Compound  Symmetry  System  Functional  Density of states within about 0.2 eV of the Fermi level [states/eV per atom]
hexagonal Ti4AuC2As  P-6m2  -  r2SCAN+SOC  0.651
(110)-oriented monoclinic Sr3Mg2Al4 surface  C2/m  8.8 Å slab  BEEF-vdW  0.587
(11-20)-oriented rhombohedral ZrV3C4 surface  R-3m  7.5 Å slab  r2SCAN+SOC  0.462
(10-11)-oriented rhombohedral Nb7Ir6 surface  R-3m  8.9 Å slab  HSE06  0.727